First-principles data

reactant complex of the gas-phase ligand exchange Ru(CH3)Cp(CO)2 + Al(CH3)3 → Ru(CH3)2(CO)2 + Al(CH3)2Cp, singlet by ωB97X-D3(BJ) → Ru–C separation for the bond that undergoes scission in the reaction 2.22 Å, bond order (Mayer) of the Ru–C bond broken on going from reactants to products 2.04, Al–C separation for the bond that undergoes scission in the reaction 1.97 Å, bond order (Mayer) of the Al–C bond broken on going from reactants to products 1.08, r_Ru–C (bond formed during the reaction) 3.84 Å, MBO of the Ru–C bond that forms in the reaction 0.00
the gas-phase ligand exchange Ru(CH3)Cl3 + Al(CH3)3 → Ru(CH3)2Cl2 + Al(CH3)2Cl by ωB97X-D3(BJ) → new Ru–C bond length in the first product 2.01 Å, Mayer bond order of the new Ru-C bond in the first product 1.08, Hirshfeld charge q(Ru) in the first product 0.53 e, Al–Cl internuclear separation for the new bond in the second-listed product 2.11 Å, Mayer bond order (MBO) of the newly formed Al–Cl bond in the second product 1.14, Hirshfeld charge of the aluminum atom in the second product 0.58 e
reactant complex of the gas-phase reaction Ru(C2H5)Cp(CO)2 + C6H5OH → Ru(OC6H5)Cp(CO)2 + C2H6, singlet; second reactant: a molecular model of a phenolic hydroxyl; surface modeled: an oxidised carbon mask, or a resist by ωB97X-D3(BJ) → Ru–C separation for the bond that undergoes scission in the reaction 2.13 Å, bond order (Mayer) of the Ru–C bond broken on going from reactants to products 0.89, H–O separation for the bond that undergoes scission in the reaction 0.97 Å, bond order (Mayer) of the H–O bond broken on going from reactants to products 0.95, r_Ru–O (bond formed during the reaction) 4.70 Å, MBO of the Ru–O bond that forms in the reaction 0.00